the aqueous equilibrium [Au(H2O)4]³⁺ + C2H4NO2⁻ ⇌ [Au(C2H5NO2)(OH)(H2O)2]²⁺ + H2O, ligand, in any protonation state: glycinate | r²SCAN-D4/SMD//B3LYP-D4 with 12 explicit outer waters (remark: the same calculation in ωB97M-V/SMD missed its lab check; the method's mean absolute error on like measurements is 1.9 log units; a structure keeps a stray imaginary mode) | log10 of the binding constant at 25 °C: 17.2
gaseous Si(nPr)F2, name: difluoro(propyl)silicon | ωB97M-V without VV10//ωB97X-D3(BJ) (remark: not checked against measurements) | mean static electronic polarizability: 9.83 Å³
amorphous InGaZnO_x (In/Ga/Zn molar ratio 2/2/1), O atom (bonded to 3 In; 3.00 Å from the defect) at interstitial H (charge +1; as a hydroxyl; nearest metals In at 2.6 Å, In at 2.8 Å, In at 2.9 Å, In at 3.0 Å and Ga at 3.1 Å) | LAK on r²SCAN geometries (remark: such values missed their lab check; a learned potential made the glass) | quadrupole coupling C_Q of ¹⁷O: 4.99 MHz
surface step MoHF4* + H* → MoF4* + H2* on the (110) face of molybdenum | optB88-vdW//rev-vdW-DF2 (remark: this method puts whole depositions too far uphill) | reaction energy (each species adsorbed separately): 0.44 eV
the reaction CH3C(CH2)NC(CH3)NC(CH2)CH3* → CH3C(CH2)NC(CH3)NCCH3* + CH2* on Ni-terminated δ-Ni2Si(100) (axes b < a < c) | rev-vdW-DF2 (remark: this method missed its lab check) | activation barrier from the adsorbed reactant: 1.64 eV
aqueous conversion of [Hf(C3H6NO2)(OH)3(H2O)] (octahedral, singlet, ligand bound by 1 amine N and 1 carboxyl O) to [Hf(C3H7NO2)(OH)4(H2O)] (octahedral, singlet, ligand bound by 1 carboxyl O, protonated at amine N), balanced by liquid water; ligand, in any protonation state: β-alaninate | ωB97M-V/SMD//B3LYP-D4 with 12 explicit outer waters and a learned potential's vibrations (remark: not checked against measurements; unsure by about 10 kJ/mol) | standard Gibbs energy change at 25 °C: 13.0 kJ/mol
monoclinic zirconia, Zr-site Mn (Mn_{Zr}), with the pure elements as reservoirs | r²SCAN with HSE06 band edges (remark: not checked against measurements) | formation energy with Fermi level in mid gap: 6.20 eV | most stable charge with Fermi level in mid gap: -1 e
aqueous cleavage of the Si-Si bond of Si(BH3⁻)(SiH3)(OH)-SiH3 (a cluster model of silicon with boron) by HF2⁻, 3 further explicit waters, etchant at 1 mol/L, direct path with no adduct | DLPNO-CCSD(T)/CBS//B3LYP-D4 plus ωB97M-V/SMD solvation (remark: this method missed its lab check; continuum solvation is poor at so high a charge) | Gibbs energy of the reactant complex relative to the separated reactants (25 °C): 23.1 kJ/mol | Gibbs energy of the first transition state relative to the separated reactants (Si-F forms and Si-Si breaks, 25 °C): 95.1 kJ/mol | Gibbs energy of the intermediate relative to the separated reactants (with the bond broken and a new group on the center, 25 °C): 64.4 kJ/mol | Gibbs energy of the second transition state relative to the separated reactants (3 H transfers, 25 °C): 70.6 kJ/mol | Gibbs energy of the product complex relative to the separated reactants (25 °C): -69.5 kJ/mol
HfO2/SiO2 gate stack on Si(001), Si dangling bond (backed by three Si) (charge -1; 0.2 Å into the Si from the Si/SiO2 interface at the channel's upper face; nearest its centre are Si at 0.0 Å, Si at 2.4 Å and Si at 2.4 Å) in a stack | PBEsol on HSE06 geometries (remark: atoms' shifts narrowly missed their lab check; one small model of the interface) | initial-state Si 2p binding-energy shift caused by the defect (mean over 2 atoms 3.9 Å from the defect's centre): -0.33 eV | initial-state Si 2p binding-energy shift caused by the defect (mean over 2 atoms 4.0 Å from the defect's centre): -0.33 eV | initial-state O 1s binding-energy shift caused by the defect (one atom 4.0 Å from the defect's centre): -0.30 eV | initial-state O 1s binding-energy shift caused by the defect (one atom 4.1 Å from the defect's centre): -0.17 eV | initial-state O 1s binding-energy shift caused by the defect (one atom 4.2 Å from the defect's centre): -0.30 eV | initial-state Si 2p binding-energy shift caused by the defect (mean over 2 atoms 4.2 Å from the defect's centre): -0.28 eV
non-crystalline InGaZnO4 formed by cooling at 270 kelvin per picosecond, In atom (bonded to 6 O at 2.15 to 2.27 Å), defect-free, quenched sample 4 | DFT-r2SCAN (remark: such values missed their lab check, which had only other elements; a learned potential made the glass) | quadrupole coupling C_Q of ¹¹⁵In: 153 MHz | field-gradient asymmetry η: 0.77
the gas-phase dissociative electron attachment e⁻ + GeCl3(NHMe) → GeCl3⁻ + NHMe | PBE0-D3(BJ)//ωB97X-D3(BJ) (remark: not checked against measurements) | thermochemical threshold energy at 0 K: -0.59 eV
zinc-blende SiGe in F-43m, P on Ge's site next to a vacancy of Si, an ordered alloy, charge 0, spin 1/2, about Cs symmetry, nucleus: Si with 4 Ge at 2.40 Å, 6.08 Å from the atom with the most spin | DFT-HSE06 | net spin on the atom (in its Voronoi cell): 0.017 electrons | net s spin on the atom (in its PAW sphere): 0.001 electrons | net p spin on the atom (in its PAW sphere): 0.006 electrons
reaction CF3CF2CHF2(g) + e⁻ → CHF2CF2⁺(g) + CF3(g) + 2e⁻, parent molecule: 1,1,1,2,2,3,3-heptafluoropropane | r²SCAN-D4//ωB97X-D3(BJ) | thermochemical threshold energy at 0 K: 12.61 eV
gaseous Rh(SiH2Cl)(acac)Cl(CO), acac: acetylacetonate | ωB97X-D3(BJ) | dipole moment: 4.32 D
SiHBr2 adsorbed on Si-terminated Mo3Si(110) | rev-vdW-DF2 | net Bader charge on the adsorbate: -0.40 e | work function change on adsorption (one adsorbate per 1.35 nm²): 0.10 eV | highest harmonic wavenumber of the adsorbate: 2080 cm-1
5-atom platinum cluster on the (111) surface of aluminum, lowest form found, unreacted with the surface | r²SCAN+rVV10 (remark: this method missed its lab check; a larger cell may hold a lower, longer shape; rests on an intact structure that is metastable against reacting with the surface) | binding energy per atom against isolated adatoms (positive if bound): 0.14 eV | energy to detach one atom as an isolated adatom: 0.26 eV | energy per atom relative to the bulk metal: -0.45 eV | binding energy per atom against free atoms (positive if bound): 6.56 eV | energy to split into adsorbed clusters of 3 and 2 atoms: 0.10 eV